Simulation summary

Formula	Symmetry	Case	Functional	Direction-averaged μe at 300 K [cm²/(V s)]	Electron mobility along the stress direction at 300 K [cm²/(V s)]	Mean electron mobility transverse to the applied stress at 300 K [cm²/(V s)]	Hole mobility μh at 300 K (averaged over directions) [cm²/(V s)]	Hole mobility along the stress direction at 300 K [cm²/(V s)]	Average hole mobility perpendicular to the stress at 300 K [cm²/(V s)]	experiment
zinc-blende gallium nitride	F-43m	+3% strain applied along the [111] axis	PBEsol on HSE06 bands with spin–orbit coupling	2083	2198	2026	111.5	41.72	146.4	unstrained GaN (zincblende, F-43m): hole mobility 350 cm²/(V s); unstrained GaN (β, F-43m): electron mobility 760 cm²/(V s) (300 K)